compound; system; theory; remark; electron affinity χ [eV]
Bi2Sb2SeTe2S3; freestanding sheet; r2SCAN+rVV10; doubtful; 4.85
CdMgCl4; freestanding sheet, biaxial in-plane strain ε = +0.8%; RPBE; -; 3.88